compound	symmetry	case	method	remark	work function φ [eV]
YAuCuIn	F-43m	(110) surface, 9.5 Å film	r²SCAN	-	3.87
NbWSSe3	Pmn21, No. 31	2D sheet, 4 layers	rVV10	doubtful	5.65
GeC	P-6m2, No. 187	(11-20) slab, 8.0 Å film	HISS	-	5.20
V2Te3	-	Bi at the Te position (Bi_Te) (site 1 of 3) in a sheet, 16.7% Bi	optB88-vdW	doubtful	4.61
IrNi3CuAl5	P4mm, No. 99	(1 1 0) slab, 8.2 Å film	GGA-PBEsol	-	4.85
TiIrZnGa	F-43m	(110) surface, 12.9 Å film	r2SCAN+SOC	-	4.52
Zr2TiAl	Fm-3m	(110) surface, 4.8 Å film	HSEsol	-	3.68
Pd3Au	I4/mmm, No. 139	(1 0 0) slab, 3.9 Å film	v2-sregTM	-	5.24
Zr2IrP	P21/m, No. 11	(0 0 1) slab, 7.1 Å film	GGA-PBEsol	-	2.62
Sc5Ru4Ga	P4/mmm, No. 123	(1 0 1) slab, 9.4 Å film	r²SCAN	-	3.62
GaSF	R3m	sheet, 3 layers	HISS	doubtful: the k-mesh, or the interpolation on it, may be too coarse	2.98
Ir2InGa	P4/mmm, No. 123	(1 1 0) slab, 8.4 Å film	GGA-PBEsol	-	4.88